First-principles data

According to harmonic transition-state theory on rev-vdW-DF2, *N₂O → *N₂ + *O on Ir(111) predosed with oxygen to 9.7 atoms nm⁻² (1.03 nm² cell) (remark: this method missed its lab check on clean surfaces' barriers; the layer rearranges into a higher form than its reference, and a lower one may exist; the search may have missed a lower arrangement of the layer) has a log10 of the forward rate constant in s⁻¹ at 200 °C of 3.3, a log10 of the forward rate constant in s⁻¹ at 300 °C of 4.5, a log10 of the forward rate constant in s⁻¹ at 400 °C of 5.4, a log10 of the reverse rate coefficient in s⁻¹ per surface site at 300 °C, for unit coverages of the reacting species of -5.2 and a log₁₀ of the reaction probability per gas-surface collision at 300 °C, without blocking by the layer of -8.0.